Calculated properties

Q: What does DD-PBE0 on HSE06 geometries give for S on O's site next to Sn on Hf's site in monoclinic HfO2 (P21/c) (charge -1, spin 1/2, on the O site with 3 Hf at a mean 2.08 Å, about C1 symmetry) (remark: this charge is never the stable one)?
A: The integrated spin density summed over all Hf sites is 0.11 electrons, the integrated spin density summed over all O sites is 0.39 electrons, the integrated spin density summed over all S sites is 0.15 electrons and the integrated spin density summed over all Sn sites is 0.35 electrons.